Simulation summary

Within BEEF-vdW, Ta₂P₂SO [P1̄] is found to have a density of states N(E) averaged over approximately E_F ± 0.4 eV of 0.338 states/eV per atom.

Within vdW-DF3-opt2, NbTi₃SiC₂ [Cmcm] is found to have a density of states N(E) averaged over approximately E_F ± 0.4 eV of 0.426 states/eV per atom.

Within DFT-HSE06, ζ-Zn₁₃Fe (+2.4% biaxial strain in (001), no Poisson relaxation) is found to have a density of states N(E) averaged over approximately E_F ± 0.4 eV of 0.218 states/eV per atom.

Pd₈CuAuIn₆ intermetallic [I4/mmm] (-1.5% [100] uniaxial strain) was studied in DFT-PBEsol, where its density of states N(E) averaged over approximately E_F ± 0.4 eV equals 0.342 states/eV per atom, its strain-induced change in total energy equals 0.733 meV atom⁻¹ and its σ (uniaxial, tension positive) equals -1.066 GPa.

Ni4S [P-421c] was studied in mBEEF, where its density of states N(E) averaged over approximately E_F ± 0.4 eV equals 0.906 states/eV per atom.

Ba₄Zn₆TlSiSn₈ [I4̄2m] was studied in DFT-PBEsol (remark: doubtful), where its density of states N(E) averaged over approximately E_F ± 0.4 eV equals 0.279 states/eV per atom.

Mo5Ge3 [I4/mcm] (-2.25% uniaxial strain along [110], other dimensions held) was studied in DFT-PBEsol, where its density of states N(E) averaged over approximately E_F ± 0.4 eV equals 0.666 states/eV per atom, its strain-induced change in total energy equals 10.25 meV atom⁻¹ and its σ (uniaxial, tension positive) equals -10.16 GPa.

Y₄Ir₇Pb₆ intermetallic [Im3̄m] (-0.5% [001] uniaxial strain) was studied in DFT-r2SCAN, where its density of states N(E) averaged over approximately E_F ± 0.4 eV equals 0.375 states/eV per atom, its strain-induced change in total energy equals 0.309 meV atom⁻¹ and its σ (uniaxial, tension positive) equals -0.981 GPa.

CuGe2SSe2 [P3m1] was studied in DFT-PBEsol, where its density of states N(E) averaged over approximately E_F ± 0.4 eV equals 0.338 states/eV per atom.

Within DFT-r2SCAN, In₃TeSeS₂ [P1̄] (P1̄-ordered, unlike-pair fraction 60%) is found to have a density of states N(E) averaged over approximately E_F ± 0.4 eV of 0.207 states/eV per atom and a total energy with respect to the P1̄ configuration with 80% unlike-atom pairs of 0.927 meV atom⁻¹.

Within DFT (LDA), MnTiSb₂ (manganese titanium antimonide) [P3̄m1] (UUD spin structure) is found to have a density of states N(E) averaged over approximately E_F ± 0.4 eV of 0.997 states/eV per atom, a spin polarization near the Fermi level of -4.65 %, a maximum local spin moment of 2.714 Bohr magnetons and an E − E(FM start) of 80.76 meV per Mn atom.

TiRhCoCd intermetallic [I4̄m2] (at the lattice parameters of TiRhCoIn) was studied in DFT (LDA), where its density of states N(E) averaged over approximately E_F ± 0.4 eV equals 0.518 states/eV per atom.

Within HISS, Hf₃MnPd₁₂ intermetallic [P4/mmm] (under +4.5% shear between [001] and [110]) is found to have a density of states N(E) averaged over approximately E_F ± 0.4 eV of 0.169 states/eV per atom and a spin polarization near the Fermi level of 0.52 %.

Within DFT-PBEsol, GdAg₂In intermetallic [Pm3̄m] is found to have a density of states N(E) averaged over approximately E_F ± 0.4 eV of 1.079 states/eV per atom, a spin polarization near the Fermi level of -34.77 %, a modulus of rigidity (Hill average) of 16.25 GPa, a VRH-averaged elastic modulus E of 45.51 GPa, a highest zone-center phonon frequency of the computed cell of 138.2 cm^-1 and a maximum local spin moment of 7.244 Bohr magnetons.

Within DFT-PBEsol, Cr₂RhCu intermetallic [P4/mmm] is found to have a density of states N(E) averaged over approximately E_F ± 0.4 eV of 1.104 states/eV per atom and a maximum local spin moment of 1.403 Bohr magnetons.

Within rMS-RPBEl, Fe₂Ru₉Au intermetallic [P4/mmm] is found to have a density of states N(E) averaged over approximately E_F ± 0.4 eV of 1.051 states/eV per atom, a spin polarization near the Fermi level of -0.46 % and a maximum local spin moment of 2.264 Bohr magnetons.